First-principles data

Within DFT-r2SCAN, silicon (Si) is found to have a static dielectric constant ε$_0$ of 11.7. Experimentally, it has a static permittivity of 11.9 (DC).

Within r2SCAN+rVV10 and HSE06, AgVP$_2$Se$_6$ [P1] is found to have a static dielectric constant ε$_0$ of 10.2.

Within DFT-r2SCAN, CaAu$_2$(SO$_4$)$_4$ [C2/m] is found to have a static dielectric constant ε$_0$ of 6.4.

MnTiSnO$_6$ [P4$_2$nm] was studied in r2SCAN+U and HSE06, where its static dielectric constant ε$_0$ equals 24.6.

Hf7TiO16 [P-1] was studied in DFT-r2SCAN, where its static dielectric constant ε$_0$ equals 20.4.

Mn(PO4)F [P-1] was studied in r2SCAN+U and HSE06, where its static dielectric constant ε$_0$ equals 10.8.

PdF2-type magnesium fluoride was studied in DFT-r2SCAN, where its static dielectric constant ε$_0$ equals 8.8. As measured, MgF2 (P42/mnm) has a static permittivity of 5.5.

Within DFT-r2SCAN, BaGeSi$_3$O$_9$ [P-6c2] is found to have a static dielectric constant ε$_0$ of 7.9.